Mg1 O6 Ru2 (Pbcn, No. 60) was studied in r2SCAN+rVV10, where its formation energy equals -1.53 eV per atom.
Within r2SCAN+rVV10, As2 Ge1 Hf1 (Cmcm, No. 63) is found to have a formation energy of -0.61 eV per atom.